tetragonal BaPd2O3 (space group I41/amd) / DFT-HSE06 / calculated electronic band gap 2.8 eV
cubic perovskite BaNbO3 / DFT-r2SCAN / ρλ product 15.2 10⁻¹⁶ Ω m² / product of bulk resistivity and mean free path along the most favourable axis 15.2 10⁻¹⁶ Ω m² / resistivity × electron MFP, worst axis 15.2 10⁻¹⁶ Ω m² / transport spin polarization (negative if minority spins dominate) 0.00 %
monoclinic ZrSn2Se4 (space group C2/m) / r²SCAN+rVV10 / B_0 20 GPa
K2BaHgSb2 (space group Pmc21) / r²SCAN+rVV10 / magnetic moment 0.0 μB/atom